[PBEsol] α-cristobalite SiO2(101) with 4.9 single silanols per nm², band of the O-H stretch of OH bonded to Hf (the highest in wavenumber of 3 such; one mode per cell) at the reacting site before the step Hf-O-H* + Ti(OMe)4 → Hf-O-Ti(OMe)3* + MeOH (earlier: HfCl4 binds at O-H and loses Cl as HCl, then H2O replaces the grafted group's Cl with OH, releasing HCl (three times)), 1.6 nm² cell (remark: not checked against measurements; rough, from few k-points): infrared band strength per cell, summed over the two in-plane axes = 76 km/mol
[rev-vdW-DF2] Si(100)-(2×1):H,NH2 (one of each per dimer, NH2 at the same end of every dimer in a row), band of the scissor of NH2 bonded to Si (4 modes per cell) at the reacting site before the step N-H* + MoO2Cl2 → N-MoO2Cl* + HCl, in-plane cell area of 1.2 nm² (remark: not checked against measurements): out-of-plane IR intensity per cell = 33 km/mol